lanthanum chromium oxide (La₆CrO₁₂) (R-3, #148); DFT-r2SCAN; shear modulus 49 GPa; Young's modulus 131 GPa
VBO₄ (P2₁, #4); DFT-r2SCAN; net magnetic moment 0.00 μB per atom